Computed values

We ran PBE0-D3(BJ)//ωB97X-D3(BJ) on the gas-phase dissociative ionization e⁻ + HfCl2(OiPr) → HfCl(OiPr) + Cl⁺ + 2 e⁻ (remark: not checked against measurements; the spin-orbit correction may lower a closed shell slightly too much) and found that its thermochemical threshold E$_{th}$(0 K) is 18.25 eV.
We ran ωB97M-V//ωB97X-D3(BJ) on the gas-phase dissociative ionization e⁻ + SiMe3(OtBu) → SiMe2(OtBu)⁺ + CH3 + 2 e⁻ (remark: not checked against measurements) and found that its thermochemical threshold E$_{th}$(0 K) is 9.64 eV.
When the dissociative (e,2e) ionization of gas-phase Ni(CO)$_3$(PH$_3$) to PH$_3$⁺ and neutral Ni(CO)$_3$ is calculated with ωB97M-V//ωB97X-D3(BJ) (remark: not checked against measurements), the thermochemical threshold E$_{th}$(0 K) is 10.70 eV.
We ran CCSD(T)//ωB97X-D3(BJ) on the gas-phase dissociative electron attachment e⁻ + mmp → CH3OCH2C(O)CH3⁻ + CH3 (parent molecule: 1-methoxy-2-methyl-2-propoxyl radical) (remark: not checked against measurements) and found that its thermochemical threshold E$_{th}$(0 K) is 0.85 eV.
When the electron-induced dipolar dissociation of gaseous As(SH)$_3$ into As(SH)$_2$⁺ and SH⁻ is calculated with CCSD(T)//ωB97X-D3(BJ) (remark: not checked against measurements), the thermochemical threshold E$_{th}$(0 K) is 7.60 eV.
When dissociative ionization of gaseous CuCl(OH$_2$) into Cu(OH$_2$) + Cl⁺ + 2 e⁻ by electron impact is calculated with PBE0-D3(BJ)//ωB97X-D3(BJ) (remark: not checked against measurements), the thermochemical threshold E$_{th}$(0 K) is 17.57 eV.
We ran B2GP-PLYP-D3(BJ)//ωB97X-D3(BJ) on the gas-phase ion-pair formation e⁻ + Si(vinyl)2 → Si(vinyl)⁺ + C2H3⁻ + e⁻ (remark: not checked against measurements) and found that its thermochemical threshold E$_{th}$(0 K) is 9.79 eV.
We ran CCSD(T)//ωB97X-D3(BJ) on the gas-phase ion-pair formation e⁻ + SnMe(NH2)3 → SnMe(NH2)2⁺ + NH2⁻ + e⁻ (remark: not checked against measurements) and found that its thermochemical threshold E$_{th}$(0 K) is 8.82 eV.
We ran ωB97M-V//ωB97X-D3(BJ) on the gas-phase dissociative ionization e⁻ + ZnEt2(AsH3) → ZnEt2⁺ + AsH3 + 2 e⁻ (remark: not checked against measurements) and found that its thermochemical threshold E$_{th}$(0 K) is 8.29 eV.
We ran PBE0-D3(BJ)//ωB97X-D3(BJ) on the electron-attachment-induced fragmentation of vapor-phase HfFCl$_3$ into HfCl$_3$⁻ and neutral F (remark: not checked against measurements) and found that its thermochemical threshold E$_{th}$(0 K) is 5.51 eV.
When the gas-phase dissociative electron attachment e⁻ + ScCl2I → ScClI⁻ + Cl is calculated with ωB97M-V//ωB97X-D3(BJ) (remark: not checked against measurements), the thermochemical threshold E$_{th}$(0 K) is 3.35 eV.
When the electron-attachment-induced fragmentation of vapor-phase SiCl(NH$_2$)$_3$ into Si(NH$_2$)$_3$⁻ and neutral Cl is calculated with r2SCAN-D4//ωB97X-D3(BJ) (remark: not checked against measurements), the thermochemical threshold E$_{th}$(0 K) is 4.43 eV.